Simulation summary

We ran DFT (LDA) on the (110) surface of In3P2Sb (Cmc21) (12.7 Å film) and found that its valence band maximum below the vacuum level is 5.17 eV.
When Sr2Cu2CoO2Se2(100) surface (I4/mmm) (film thickness 7.8 Å) is calculated with DFT-PBEsol, the DOS near EF (about ±0.2 eV) is 0.429 states/eV per atom, the spin polarization near the Fermi level is -70.86 % and the largest atomic spin magnetic moment is 2.098 Bohr magnetons.
We ran r²SCAN+D3(BJ)-ATM on the Cl_O defect (site 1 of 6) in CdHg2SeO6 (P-1) (1/24 substitution) and found that its net magnetic moment of the simulation cell (spin only) is 1 Bohr magnetons and its largest atomic spin magnetic moment is 0.198 Bohr magnetons.
We ran DFT-PBEsol on Zn5STe4(100) surface (Imm2) (film thickness 4.2 Å) and found that its surface energy γ is 0.28 J m-2.
We ran BEEF-vdW on the Va_Cu[0] defect (next to 4 Au and 8 Cu) in intermetallic AuCu4 (Immm) (35-site supercell) and found that its DOS near EF (about ±0.4 eV) is 0.290 states/eV per atom.
When As substituting for Nb in fergusonite LaNbO4 (C2/c) (1 in 4) is calculated with r²SCAN+rVV10, the substitutional energy is 4.99 eV.
We ran DFT-PBEsol on the Cd_Sb defect (5-fold site) in La2PtNi4Sb3 (lanthanum platinum nickel antimonide) (C222) (1/9 substitution) and found that its substitutional energy is 1.83 eV.
When Zr2PtGe (zirconium platinum germanide) (P2_1/m) is calculated with MS0, the DOS near EF (about ±0.2 eV) is 0.692 states/eV per atom.
When MgZrO3 (magnesium zirconium oxide) (I4/mcm) is calculated with HSE06+BSE, the n_BSE(589 nm) is 2.193.
When Ni5AlAs (nickel aluminum arsenide) (P4/mmm) is calculated with DFT-HSE06, the calculated VBM–CBM gap is 0.00 eV.
We ran r²SCAN+D3(BJ)-ATM on Bi2S3O12 (C2/c) and found that its E_form is -1.51 eV/atom. Experiment gives Bi2S3O12 (phase not stated) a formation enthalpy of -608 kcal/mol (298 K).
When intermetallic NbRhAu(110) surface (I4mm) (film thickness 9.5 Å) is calculated with MGGAC, the work function φ is 4.88 eV.
When the (111) surface of Ti3Ga (Pm-3m) (9.2 Å film) is calculated with DFT-PBEsol, the work function φ is 4.37 eV.
When Ti6CBi2(101) surface (I4/mmm) (film thickness 4.8 Å) is calculated with DFT-HSE06 (remark: doubtful), the electron affinity (EA) is 3.83 eV.
When intermetallic CrRu3(0001) surface (P6_3/mmc) (film thickness 6.3 Å) is calculated with LDA+SOC (remark: doubtful), the work function φ is 5.16 eV.
When GeGaF5 (C2/c) is calculated with DFT-PBEsol, the E_form is -2.36 eV/atom.
When the (101) surface plane of Ti2Ge (titanium germanide) (I4/mcm) (film thickness 3.9 Å) is calculated with DFT-HSE06 (remark: doubtful: it includes the strain energy of another functional's geometry), the surface energy γ is 1.97 J m-2.
When Ba4SbTe2Cl(100) surface (I4/mmm) (film thickness 10.3 Å) is calculated with N12 (remark: doubtful: it includes the strain energy of another functional's geometry), the surface energy γ is 0.23 J m-2.
When the (10-10) surface plane of NbPdSi (niobium palladium silicide) (P-62m) (film thickness 3.7 Å) is calculated with DFT-HSE06, the work function φ is 4.64 eV.
We ran PET-OMAD-S (machine-learned potential) on intermetallic HfAu5 (C2/m) and found that its Hill-averaged shear modulus GH is 27.71 GPa, its VRH Young's modulus is 78.44 GPa, its Voigt-Reuss-Hill Poisson ratio ν_VRH is 0.415, its vL (polycrystal) is 3.225 km s⁻¹, its polycrystalline shear wave velocity is 1.226 km s⁻¹ and its θD from elastic constants is 159.6 K.
We ran DFT-HSE06 on ThNiAl (P-62m) and found that its DOS near EF (about ±0.2 eV) is 0.325 states/eV per atom.
We ran BEEF-vdW on the B_i[0] defect in Zr6BI12 (R-3) (38-atom supercell, referenced to the pure elements) (remark: doubtful: it includes the strain energy of another functional's geometry) and found that its E_form is 1.26 eV.
When La2Pd3ZnGe4 (lanthanum palladium zinc germanide) (P-4m2) is calculated with DFT-HSE06, the DOS near EF (about ±0.4 eV) is 0.330 states/eV per atom.
When the (110) surface plane of LiAuS2 (lithium gold sulfide) (C2/m) (film thickness 12.6 Å) is calculated with DFT-HSE06, the calculated minimum vertical band gap is 1.591 eV.